Calculated properties

r²SCAN gives Pd₄Y₂P₃ [I4̄m2, No. 119] a net magnetic moment of 0.00 μB per atom.